Relaxed structures from a DFT study of the reaction La-O-H* + SiH3(NiPr2) → La-O-SiH3* + HNiPr2 (next cycle's ligand exchange; following O-H* + LaCp3 → O-La(C5H5)2* + CpH and then O-La(C5H5)2* + H2O → O-La(C5H5)(OH)* + CpH and then O-La(C5H5)(OH)* + H2O → O-La(OH)2* + CpH; the grafted La is bonded to two O and two OH of the surface) on α-cristobalite SiO2(101) with 4.9 single silanols per nm²

They can include metastable forms, forms that only their symmetry keeps from distorting, and reference structures, such as a clean host or a free molecule. Many lattices were held, and may come from another functional. Learned potentials proposed many of the starting structures, and made any amorphous part.

A slab (6 C, 34 H, 1 La, 1 N, 66 O and 33 Si atoms), relaxed in r2SCAN+rVV10 with the first 40 atoms held:
141
Lattice="12.8567 0 0 -2.0524 12.6918 0 0 0 27.5" pbc="T T F"
H 7.08 2.814 6
H 3.353 5.987 6
H -0.375 9.16 6
H 8.755 12.333 6
H 1.73 0.184 6.474
H 10.859 3.357 6.474
H 7.132 6.53 6.474
H 3.405 9.703 6.474
O 5.86 1.102 7.332
O 2.133 4.275 7.332
O 11.262 7.448 7.332
O 7.535 10.621 7.332
Si 6.589 2.542 7.355
Si 2.862 5.715 7.355
Si -0.866 8.888 7.355
Si 8.264 12.061 7.355
Si 2.254 0.294 7.843
O 9.266 0.518 7.774
Si 11.383 3.467 7.843
O 5.539 3.691 7.774
Si 7.656 6.64 7.843
O 1.812 6.864 7.774
Si 3.929 9.813 7.843
O 10.942 10.037 7.774
O 0 2.816 7.898
O 9.129 5.989 7.898
O 5.402 9.162 7.898
O 1.675 12.335 7.898
Si 5.232 0.017 8.345
O 2.383 1.84 8.29
Si 1.505 3.19 8.345
O 11.512 5.013 8.29
Si 10.634 6.363 8.345
O 7.785 8.186 8.29
Si 6.907 9.536 8.345
O 4.058 11.358 8.29
O 7.806 2.577 8.414
O 4.078 5.75 8.414
O 0.351 8.923 8.414
O 9.48 12.096 8.414
Si 9.109 1.72 8.849
Si 1.647 8.064 8.849
Si 10.78 11.239 8.849
O 10.408 2.678 8.866
Si 5.378 4.895 8.854
O 6.681 5.849 8.865
O 2.954 9.017 8.868
O -0.773 12.192 8.866
O 5.278 0.624 9.847
O 1.546 3.815 9.831
O 10.64 6.993 9.833
O 6.915 10.162 9.835
O 8.936 1.131 10.344
O 1.415 7.468 10.329
O 10.561 10.665 10.339
O 5.18 4.339 10.355
O 0.066 2.132 11.206
O 1.738 11.653 11.242
Si 4.563 0.38 11.27
Si 0.867 3.542 11.264
O 9.165 5.349 11.26
Si 9.972 6.753 11.28
O 5.432 8.519 11.27
Si 6.258 9.911 11.282
O 3.587 1.616 11.608
O -0.163 4.747 11.585
O 8.971 7.969 11.63
O 5.241 11.125 11.632
Si 9.405 1.367 11.875
Si 5.642 4.535 11.896
Si 1.912 7.663 11.855
Si 11.083 10.855 11.86
O 3.376 7.009 12.043
O -0.323 10.188 12.045
O 7.108 3.896 12.124
O 10.866 0.74 12.162
O 9.514 2.933 12.237
O 5.767 6.096 12.313
O 2.055 9.216 12.253
O -1.644 12.42 12.253
Si 12.425 1.102 12.362
O 1.989 3.529 12.425
Si 8.648 4.291 12.38
O 11.139 6.727 12.403
Si 4.895 7.452 12.372
O 7.411 9.907 12.412
Si 1.212 10.602 12.391
O 5.691 0.359 12.476
Si -0.39 5.866 12.732
O 8.318 0.615 12.812
Si 3.344 2.71 12.809
O 4.586 3.761 12.833
O 0.865 6.884 12.819
Si 8.77 9.1 12.779
O 10.022 10.116 12.828
Si 5.049 12.247 12.774
O -0.184 1.802 13.82
O 1.415 11.232 13.835
O 8.811 4.922 13.869
O 5.08 8.078 13.866
H 4.942 9.027 13.986
H 0.74 1.805 14.114
O 3.193 1.962 14.209
H -0.424 4.203 14.223
O -0.673 5.135 14.163
H 9.712 5.101 14.167
O 4.84 11.525 14.212
O 8.672 8.454 14.262
H 7.965 7.819 14.413
H 0.014 8.822 14.895
La 4.398 0.207 14.995
H 4.922 12.142 15.022
H 2.131 9.128 15.141
H 1.24 6.801 15.31
H 10.711 10.047 15.321
H 2.997 6.832 15.396
H -0.708 11.072 15.424
H 10.859 7.619 15.537
C 2.082 7.129 15.917
C -0.377 8.98 15.908
C -1.235 10.237 15.892
O 6.409 0.538 16.011
C 2.096 8.64 16.124
C -1.222 7.768 16.294
H 4.223 8.718 16.339
H 7.095 1.11 16.36
H -0.636 6.852 16.367
N 0.848 9.173 16.77
H 2.051 6.602 16.876
C 3.344 9.042 16.9
H -1.528 10.528 16.905
H 1.124 10.754 16.869
O 1.366 11.77 16.982
H 3.419 10.121 17.056
H 11.118 7.936 17.246
H 3.39 8.549 17.877
H 1.746 11.849 17.863
Si 0.638 8.887 18.492
H 0.804 7.476 18.919
H -0.706 9.369 18.871
H 1.638 9.709 19.217

A slab (6 C, 34 H, 1 La, 1 N, 66 O and 33 Si atoms), relaxed in r2SCAN+rVV10 with the first 40 atoms held:
141
Lattice="12.8567 0 0 -2.0524 12.6918 0 0 0 27.5" pbc="T T F"
H 7.08 2.814 6
H 3.353 5.987 6
H -0.375 9.16 6
H 8.755 12.333 6
H 1.73 0.184 6.474
H 10.859 3.357 6.474
H 7.132 6.53 6.474
H 3.405 9.703 6.474
O 5.86 1.102 7.332
O 2.133 4.275 7.332
O 11.262 7.448 7.332
O 7.535 10.621 7.332
Si 6.589 2.542 7.355
Si 2.862 5.715 7.355
Si -0.866 8.888 7.355
Si 8.264 12.061 7.355
Si 2.254 0.294 7.843
O 9.266 0.518 7.774
Si 11.383 3.467 7.843
O 5.539 3.691 7.774
Si 7.656 6.64 7.843
O 1.812 6.864 7.774
Si 3.929 9.813 7.843
O 10.942 10.037 7.774
O 0 2.816 7.898
O 9.129 5.989 7.898
O 5.402 9.162 7.898
O 1.675 12.335 7.898
Si 5.232 0.017 8.345
O 2.383 1.84 8.29
Si 1.505 3.19 8.345
O 11.512 5.013 8.29
Si 10.634 6.363 8.345
O 7.785 8.186 8.29
Si 6.907 9.536 8.345
O 4.058 11.358 8.29
O 7.806 2.577 8.414
O 4.078 5.75 8.414
O 0.351 8.923 8.414
O 9.48 12.096 8.414
Si 1.647 8.065 8.847
Si 10.78 11.24 8.847
Si 9.108 1.72 8.851
O 10.407 2.678 8.865
Si 5.377 4.895 8.856
O 6.682 5.848 8.864
O 2.954 9.015 8.867
O -0.773 12.193 8.865
O 5.272 0.622 9.848
O 1.546 3.821 9.826
O 10.644 6.992 9.834
O 6.929 10.159 9.833
O 8.938 1.134 10.347
O 1.409 7.47 10.328
O 10.56 10.662 10.335
O 5.178 4.352 10.362
O 0.066 2.137 11.202
O 9.166 5.341 11.249
Si 4.569 0.387 11.282
Si 0.869 3.547 11.259
Si 9.971 6.746 11.277
O 5.427 8.52 11.256
Si 6.257 9.912 11.274
O 1.728 11.667 11.255
O 3.6 1.629 11.616
O -0.165 4.752 11.576
O 8.968 7.961 11.624
O 5.246 11.131 11.604
Si 9.398 1.362 11.883
Si 5.631 4.549 11.906
Si 1.906 7.671 11.851
Si 11.08 10.858 11.855
O 3.368 7.014 12.04
O -0.328 10.189 12.048
O 7.099 3.914 12.134
O 10.867 0.752 12.169
O 9.497 2.93 12.249
O -1.65 12.422 12.247
O 5.756 6.111 12.326
O 2.048 9.223 12.251
Si 12.428 1.109 12.361
O 1.99 3.543 12.417
Si 8.642 4.294 12.378
O 11.132 6.719 12.408
Si 4.884 7.468 12.37
O 7.404 9.893 12.413
Si 1.206 10.614 12.399
O 5.7 0.352 12.478
Si -0.39 5.864 12.727
O 8.318 0.597 12.815
Si 3.339 2.717 12.82
O 4.576 3.777 12.843
O 0.856 6.894 12.818
Si 8.767 9.094 12.77
O 10.013 10.117 12.819
Si 5.046 12.227 12.774
O -0.165 1.807 13.818
O 8.821 4.947 13.859
O 5.044 8.122 13.855
H 4.973 9.083 13.948
O 1.399 11.217 13.853
H 0.764 1.81 14.103
O 3.158 1.98 14.217
H -0.412 4.194 14.21
O -0.656 5.129 14.161
H 9.73 5.088 14.156
O 4.864 11.455 14.185
O 8.691 8.441 14.254
H 8.038 7.746 14.387
H 0.054 8.97 14.764
H 4.885 12.079 15.008
La 4.331 0.206 15.085
H 2.191 9.298 15.077
H 1.361 6.954 15.207
H 10.701 10.1 15.197
H 3.106 7.024 15.388
H 10.955 7.664 15.376
H -0.761 11.182 15.371
C -0.368 9.088 15.767
C -1.266 10.311 15.791
C 2.159 7.298 15.861
O 6.436 0.442 15.978
C -1.141 7.834 16.143
C 2.158 8.802 16.054
H -0.52 6.94 16.201
H 7.153 0.977 16.324
H 4.26 9.012 16.318
N 0.856 9.33 16.665
H 1.002 10.416 16.715
H 2.096 6.767 16.816
H -1.588 10.55 16.809
C 3.354 9.25 16.878
O 1.276 11.93 16.936
H 11.179 7.963 17.089
H 3.346 10.324 17.079
H 3.415 8.715 17.832
H 1.49 12.112 17.856
Si 0.585 8.944 18.415
H 0.715 7.496 18.658
H -0.762 9.428 18.763
H 1.597 9.698 19.177

A slab (6 C, 34 H, 1 La, 1 N, 66 O and 33 Si atoms), relaxed in r2SCAN+rVV10 with the first 40 atoms held:
141
Lattice="12.8567 0 0 -2.0524 12.6918 0 0 0 27.5" pbc="T T F"
H 7.08 2.814 6
H 3.353 5.987 6
H -0.375 9.16 6
H 8.755 12.333 6
H 1.73 0.184 6.474
H 10.859 3.357 6.474
H 7.132 6.53 6.474
H 3.405 9.703 6.474
O 5.86 1.102 7.332
O 2.133 4.275 7.332
O 11.262 7.448 7.332
O 7.535 10.621 7.332
Si 6.589 2.542 7.355
Si 2.862 5.715 7.355
Si -0.866 8.888 7.355
Si 8.264 12.061 7.355
Si 2.254 0.294 7.843
O 9.266 0.518 7.774
Si 11.383 3.467 7.843
O 5.539 3.691 7.774
Si 7.656 6.64 7.843
O 1.812 6.864 7.774
Si 3.929 9.813 7.843
O 10.942 10.037 7.774
O 0 2.816 7.898
O 9.129 5.989 7.898
O 5.402 9.162 7.898
O 1.675 12.335 7.898
Si 5.232 0.017 8.345
O 2.383 1.84 8.29
Si 1.505 3.19 8.345
O 11.512 5.013 8.29
Si 10.634 6.363 8.345
O 7.785 8.186 8.29
Si 6.907 9.536 8.345
O 4.058 11.358 8.29
O 7.806 2.577 8.414
O 4.078 5.75 8.414
O 0.351 8.923 8.414
O 9.48 12.096 8.414
Si 9.109 1.721 8.847
Si 10.78 11.239 8.847
O 10.408 2.678 8.866
Si 5.377 4.894 8.854
O 6.681 5.85 8.865
Si 1.647 8.064 8.853
O 2.954 9.017 8.869
O -0.772 12.192 8.868
O 1.57 3.829 9.82
O 10.634 6.995 9.833
O 6.903 10.161 9.838
O 5.266 0.615 9.85
O 8.937 1.13 10.341
O 1.416 7.48 10.342
O 10.564 10.663 10.339
O 5.184 4.329 10.352
O 0.06 2.154 11.168
Si 0.867 3.561 11.238
Si 4.558 0.39 11.28
O 9.144 5.379 11.277
Si 9.973 6.77 11.287
O 5.421 8.534 11.292
Si 6.251 9.923 11.293
O 1.739 11.658 11.295
O -0.166 4.77 11.524
O 3.577 1.626 11.599
O 8.993 8.003 11.642
O 5.243 11.142 11.654
Si 9.409 1.385 11.868
Si 5.639 4.532 11.894
Si 1.906 7.659 11.874
Si 11.079 10.881 11.856
O 7.104 3.894 12.137
O 3.376 7.023 12.065
O -0.336 10.207 12.079
O 10.871 0.761 12.158
O 9.521 2.954 12.212
O -1.638 12.452 12.22
Si 12.43 1.133 12.332
O 5.769 6.096 12.292
O 2.025 9.211 12.295
O 1.976 3.547 12.41
Si 8.643 4.302 12.386
O 11.148 6.736 12.401
Si 4.9 7.451 12.388
O 7.411 9.923 12.417
Si 1.202 10.608 12.436
O 5.697 0.389 12.471
Si -0.395 5.845 12.71
O 8.327 0.641 12.813
Si 3.327 2.722 12.8
O 4.574 3.766 12.829
O 0.87 6.851 12.832
Si 8.774 9.13 12.79
O 10.012 10.168 12.839
Si 5.052 12.28 12.782
O -0.171 1.851 13.782
O 8.819 4.906 13.883
O 5.12 8.039 13.888
O 1.383 11.226 13.892
H 0.752 1.851 14.081
H -0.472 4.102 14.112
O -0.705 5.041 14.094
H 4.901 8.961 14.066
O 3.153 1.973 14.194
H 9.726 5.069 14.173
O 4.845 11.6 14.241
O 8.693 8.498 14.279
H 7.972 7.884 14.455
H 0.132 8.696 14.585
H -0.955 12.101 14.772
La 4.426 0.275 15.02
H 4.951 12.273 15.004
H 11.103 9.77 15.059
H 2.135 7.516 15.249
H 10.233 12.06 15.345
H 2.425 9.245 15.448
H 0.492 10.605 15.503
C -1.592 11.829 15.618
C 0.354 8.625 15.658
H -0.079 6.555 15.845
C 1.846 8.397 15.826
O 6.459 0.773 15.885
H 11.338 7.553 15.945
C -1.476 10.35 15.946
H 7.141 1.388 16.161
C -0.469 7.493 16.241
N -0.007 10.011 16.183
H -1.321 12.446 16.48
H 9.428 10.095 16.734
H 2.112 8.22 16.871
O 1.408 12.008 17
C 10.454 9.978 17.092
H -0.4 7.463 17.329
H 10.578 8.951 17.428
H 1.802 12.466 17.754
Si 0.632 10.447 17.925
H 10.595 10.641 17.949
H 2.03 10.149 18.332
H 0.001 9.201 18.494
H -0.153 11.438 18.707

A slab (6 C, 34 H, 1 La, 1 N, 66 O and 33 Si atoms), relaxed in r2SCAN+rVV10 with the first 40 atoms held:
141
Lattice="12.8567 0 0 -2.0524 12.6918 0 0 0 27.5" pbc="T T F"
H 7.08 2.814 6
H 3.353 5.987 6
H -0.375 9.16 6
H 8.755 12.333 6
H 1.73 0.184 6.474
H 10.859 3.357 6.474
H 7.132 6.53 6.474
H 3.405 9.703 6.474
O 5.86 1.102 7.332
O 2.133 4.275 7.332
O 11.262 7.448 7.332
O 7.535 10.621 7.332
Si 6.589 2.542 7.355
Si 2.862 5.715 7.355
Si -0.866 8.888 7.355
Si 8.264 12.061 7.355
Si 2.254 0.294 7.843
O 9.266 0.518 7.774
Si 11.383 3.467 7.843
O 5.539 3.691 7.774
Si 7.656 6.64 7.843
O 1.812 6.864 7.774
Si 3.929 9.813 7.843
O 10.942 10.037 7.774
O 0 2.816 7.898
O 9.129 5.989 7.898
O 5.402 9.162 7.898
O 1.675 12.335 7.898
Si 5.232 0.017 8.345
O 2.383 1.84 8.29
Si 1.505 3.19 8.345
O 11.512 5.013 8.29
Si 10.634 6.363 8.345
O 7.785 8.186 8.29
Si 6.907 9.536 8.345
O 4.058 11.358 8.29
O 7.806 2.577 8.414
O 4.078 5.75 8.414
O 0.351 8.923 8.414
O 9.48 12.096 8.414
Si 9.108 1.721 8.848
Si 10.78 11.24 8.846
O 10.408 2.677 8.865
Si 5.377 4.894 8.853
O 6.68 5.849 8.864
Si 1.647 8.063 8.853
O 2.953 9.017 8.867
O -0.772 12.192 8.866
O 1.573 3.828 9.821
O 10.636 6.998 9.832
O 6.911 10.162 9.836
O 5.271 0.613 9.851
O 8.929 1.134 10.341
O 1.413 7.48 10.341
O 10.564 10.668 10.339
O 5.183 4.328 10.35
O 0.064 2.152 11.16
Si 0.875 3.557 11.241
Si 4.564 0.387 11.281
O 9.155 5.375 11.269
Si 9.979 6.769 11.287
O 5.424 8.533 11.28
Si 6.255 9.921 11.287
O 1.744 11.657 11.296
O -0.157 4.765 11.533
O 3.586 1.625 11.6
O 8.999 8 11.648
O 5.247 11.144 11.638
Si 9.406 1.383 11.868
Si 5.643 4.534 11.89
Si 1.909 7.658 11.871
Si 11.08 10.884 11.856
O 3.379 7.02 12.05
O 10.87 0.757 12.142
O 7.109 3.898 12.126
O -0.335 10.208 12.073
O 9.52 2.95 12.218
O -1.637 12.455 12.225
Si 12.426 1.135 12.324
O 5.773 6.099 12.285
O 2.03 9.21 12.288
O 1.981 3.533 12.416
Si 8.647 4.304 12.382
O 11.156 6.734 12.399
Si 4.901 7.452 12.378
O 7.411 9.919 12.415
Si 1.203 10.603 12.432
O 5.701 0.383 12.478
Si -0.387 5.845 12.715
O 8.329 0.631 12.816
Si 3.338 2.716 12.806
O 4.58 3.768 12.826
O 0.877 6.853 12.835
Si 8.776 9.131 12.791
O 10.012 10.172 12.838
Si 5.056 12.268 12.779
O -0.189 1.863 13.772
O 8.819 4.923 13.873
O 5.115 8.046 13.877
O 1.378 11.216 13.891
H 0.731 1.864 14.081
H -0.477 4.107 14.12
O -0.693 5.051 14.105
H 4.894 8.968 14.053
O 3.182 1.963 14.2
H 9.723 5.078 14.176
O 4.838 11.559 14.22
O 8.698 8.506 14.284
H 7.969 7.904 14.47
H 0.029 8.69 14.619
H -0.878 12.162 14.757
La 4.437 0.238 15.017
H 4.938 12.166 15.038
H 11.042 9.898 15.053
H 1.938 7.394 15.382
H 10.323 12.254 15.357
H 2.321 9.113 15.529
H 0.472 10.585 15.527
C -1.52 11.942 15.615
C 0.213 8.622 15.7
H -0.36 6.586 15.885
C 1.684 8.312 15.916
C -1.511 10.458 15.944
O 6.44 0.534 16.05
H 11.125 7.681 15.954
N -0.074 10.031 16.201
C -0.695 7.55 16.271
H 7.119 1.034 16.505
H -1.195 12.537 16.475
H 9.366 10.35 16.694
H 1.909 8.159 16.976
O 1.648 11.755 16.992
C 10.372 10.154 17.072
H -0.648 7.522 17.36
H 10.409 9.119 17.405
H 2.384 11.9 17.602
H 10.546 10.8 17.935
Si 0.582 10.464 17.955
H -0.196 9.301 18.521
H 1.887 10.066 18.569
H -0.185 11.57 18.581

A slab (6 C, 34 H, 1 La, 1 N, 66 O and 33 Si atoms), relaxed in r2SCAN+rVV10 with the first 40 atoms held:
141
Lattice="12.8567 0 0 -2.0524 12.6918 0 0 0 27.5" pbc="T T F"
H 7.08 2.814 6
H 3.353 5.987 6
H -0.375 9.16 6
H 8.755 12.333 6
H 1.73 0.184 6.474
H 10.859 3.357 6.474
H 7.132 6.53 6.474
H 3.405 9.703 6.474
O 5.86 1.102 7.332
O 2.133 4.275 7.332
O 11.262 7.448 7.332
O 7.535 10.621 7.332
Si 6.589 2.542 7.355
Si 2.862 5.715 7.355
Si -0.866 8.888 7.355
Si 8.264 12.061 7.355
Si 2.254 0.294 7.843
O 9.266 0.518 7.774
Si 11.383 3.467 7.843
O 5.539 3.691 7.774
Si 7.656 6.64 7.843
O 1.812 6.864 7.774
Si 3.929 9.813 7.843
O 10.942 10.037 7.774
O 0 2.816 7.898
O 9.129 5.989 7.898
O 5.402 9.162 7.898
O 1.675 12.335 7.898
Si 5.232 0.017 8.345
O 2.383 1.84 8.29
Si 1.505 3.19 8.345
O 11.512 5.013 8.29
Si 10.634 6.363 8.345
O 7.785 8.186 8.29
Si 6.907 9.536 8.345
O 4.058 11.358 8.29
O 7.806 2.577 8.414
O 4.078 5.75 8.414
O 0.351 8.923 8.414
O 9.48 12.096 8.414
Si 9.107 1.721 8.847
Si 5.378 4.894 8.85
Si 1.648 8.063 8.849
Si 10.779 11.239 8.85
O 10.408 2.676 8.866
O 6.68 5.85 8.865
O 2.953 9.018 8.867
O -0.772 12.192 8.866
O 5.294 0.634 9.842
O 1.549 3.812 9.835
O 10.638 6.995 9.832
O 6.902 10.17 9.834
O 8.921 1.129 10.339
O 5.185 4.317 10.342
O 1.426 7.455 10.326
O 10.563 10.668 10.343
O 0.07 2.125 11.196
O 1.765 11.643 11.211
Si 4.571 0.379 11.256
Si 0.875 3.533 11.27
O 9.182 5.359 11.283
Si 9.993 6.762 11.292
O 5.459 8.518 11.289
Si 6.274 9.916 11.296
O 3.582 1.603 11.591
O -0.152 4.733 11.609
O 8.999 7.982 11.651
O 5.247 11.12 11.672
Si 1.939 7.644 11.849
Si 9.411 1.367 11.862
Si 5.665 4.514 11.875
Si 11.096 10.857 11.86
O 3.409 7.004 12.031
O -0.303 10.198 12.029
O 10.865 0.717 12.122
O 7.128 3.866 12.097
O 9.54 2.93 12.221
O 2.077 9.206 12.223
Si 12.417 1.096 12.344
O 5.805 6.076 12.271
O -1.633 12.424 12.252
O 1.997 3.499 12.436
Si 8.661 4.282 12.381
O 11.175 6.739 12.395
Si 4.93 7.426 12.371
O 7.446 9.935 12.403
Si 1.239 10.588 12.352
O 5.69 0.369 12.472
Si -0.367 5.866 12.748
O 8.324 0.629 12.816
Si 3.365 2.696 12.798
O 4.603 3.748 12.813
O 0.908 6.858 12.816
Si 8.79 9.114 12.799
O 10.054 10.118 12.847
Si 5.052 12.269 12.783
O -0.239 1.805 13.805
O 1.461 11.232 13.792
O 8.791 4.879 13.882
O 5.153 7.997 13.879
H 0.664 1.78 14.15
H 4.83 8.879 14.093
O 3.262 1.934 14.198
H -0.442 4.218 14.249
H 9.671 5.129 14.189
O -0.666 5.154 14.182
O 4.802 11.612 14.248
O 8.655 8.483 14.282
H 7.856 7.978 14.467
H -0.799 12.039 14.78
H -0.267 8.358 14.87
La 4.414 0.175 14.981
H 2.181 8.883 15.065
H 4.967 12.188 15.068
H 1.825 7.177 15.368
H 10.951 9.934 15.456
H 0.572 10.414 15.507
C 1.681 8.19 15.751
C -1.223 11.939 15.785
H 10.65 12.414 15.778
C 0.197 8.511 15.865
O 6.452 0.489 16.183
N 0.065 9.933 16.247
C -1.307 10.477 16.208
H 7.066 1.169 16.467
H -0.6 12.494 16.505
H -0.24 6.532 16.572
H 2.164 8.266 16.73
C -0.486 7.563 16.838
H 11.283 7.658 16.801
H 3.386 12.413 17.318
O 2.461 12.034 17.371
H 9.809 10.73 17.458
C 10.842 10.383 17.555
H -0.148 7.756 17.861
H 10.819 9.364 17.941
H -1.508 11.01 18.294
H 2.181 9.753 18.613
Si 2.005 11.21 18.751
H 0.608 11.564 19.056
H 2.895 11.711 19.83

A slab (6 C, 34 H, 1 La, 1 N, 66 O and 33 Si atoms), relaxed in r2SCAN+rVV10 with the first 40 atoms held:
141
Lattice="12.8567 0 0 -2.0524 12.6918 0 0 0 27.5" pbc="T T F"
H 7.08 2.814 6
H 3.353 5.987 6
H -0.375 9.16 6
H 8.755 12.333 6
H 1.73 0.184 6.474
H 10.859 3.357 6.474
H 7.132 6.53 6.474
H 3.405 9.703 6.474
O 5.86 1.102 7.332
O 2.133 4.275 7.332
O 11.262 7.448 7.332
O 7.535 10.621 7.332
Si 6.589 2.542 7.355
Si 2.862 5.715 7.355
Si -0.866 8.888 7.355
Si 8.264 12.061 7.355
Si 2.254 0.294 7.843
O 9.266 0.518 7.774
Si 11.383 3.467 7.843
O 5.539 3.691 7.774
Si 7.656 6.64 7.843
O 1.812 6.864 7.774
Si 3.929 9.813 7.843
O 10.942 10.037 7.774
O 0 2.816 7.898
O 9.129 5.989 7.898
O 5.402 9.162 7.898
O 1.675 12.335 7.898
Si 5.232 0.017 8.345
O 2.383 1.84 8.29
Si 1.505 3.19 8.345
O 11.512 5.013 8.29
Si 10.634 6.363 8.345
O 7.785 8.186 8.29
Si 6.907 9.536 8.345
O 4.058 11.358 8.29
O 7.806 2.577 8.414
O 4.078 5.75 8.414
O 0.351 8.923 8.414
O 9.48 12.096 8.414
Si 9.11 1.723 8.847
Si 5.379 4.892 8.848
O 10.408 2.68 8.864
O 6.678 5.851 8.863
Si 1.65 8.064 8.853
O 2.954 9.019 8.866
Si 10.778 11.237 8.854
O -0.774 12.19 8.866
O 5.27 0.635 9.841
O 1.538 3.818 9.83
O 10.669 7.016 9.817
O 6.876 10.177 9.833
O 8.946 1.154 10.35
O 5.197 4.289 10.331
O 1.448 7.467 10.341
O 10.545 10.666 10.347
O 0.071 2.143 11.231
O 9.149 5.377 11.193
Si 9.972 6.772 11.243
O 1.706 11.689 11.236
Si 4.536 0.414 11.259
Si 0.865 3.559 11.268
O 5.415 8.568 11.31
Si 6.228 9.965 11.296
O 3.564 1.661 11.574
O -0.17 4.765 11.58
O 8.968 7.991 11.57
O 5.241 11.192 11.676
Si 9.406 1.417 11.879
Si 5.653 4.538 11.864
Si 1.912 7.69 11.877
Si 11.054 10.85 11.876
O 7.125 3.925 12.142
O 3.374 7.056 12.134
O -0.345 10.205 12.061
O 10.854 0.779 12.193
O 9.54 2.989 12.226
O 5.786 6.115 12.179
O 2.024 9.251 12.244
Si 8.665 4.341 12.346
O -1.687 12.414 12.271
Si 12.42 1.117 12.385
O 1.99 3.572 12.427
O 11.119 6.743 12.385
Si 4.914 7.459 12.389
O 7.418 9.968 12.393
Si 1.19 10.639 12.391
O 5.662 0.417 12.461
Si -0.406 5.886 12.723
Si 8.729 9.09 12.736
O 8.293 0.71 12.813
Si 3.345 2.741 12.793
O 4.592 3.79 12.815
O 0.853 6.897 12.823
O 10.002 10.084 12.849
Si 5.027 12.337 12.793
O -0.169 1.806 13.844
O 8.901 5.047 13.803
O 1.396 11.287 13.827
O 5.089 8.018 13.902
H 0.759 1.809 14.124
H 9.816 5.022 14.122
O -0.738 5.154 14.146
O 8.408 8.333 14.144
O 3.201 1.984 14.187
H 8.626 7.392 14.193
H 5.983 8.254 14.183
H -0.408 4.252 14.252
O 4.805 11.723 14.273
H -0.396 7.933 14.742
H 10.844 8.612 14.907
La 4.411 0.245 15.012
H 1.613 9.077 15.06
H 4.937 12.363 15.05
H -0.237 10.306 15.27
H 2.63 6.9 15.478
C -1.1 8.366 15.452
H 3.939 8.966 15.822
H 0.936 6.785 15.962
O 6.362 0.748 16.062
C 1.818 8.793 16.098
C -0.546 9.635 16.082
C 1.886 7.268 16.19
H 11.511 7.613 16.208
H 10.414 10.614 16.229
H 3.208 10.464 16.385
H 7.012 1.319 16.477
C 3.172 9.377 16.48
N 0.7 9.415 16.897
C -1.624 10.336 16.897
H 1.085 10.954 17.066
O 1.297 11.983 17.078
H 2.21 6.951 17.188
H -1.252 11.243 17.38
H 3.435 9.127 17.513
H 10.81 9.678 17.664
H 1.665 12.166 17.949
Si 0.486 8.827 18.54
H -0.392 7.636 18.654
H 1.823 8.494 19.077
H -0.086 9.915 19.366
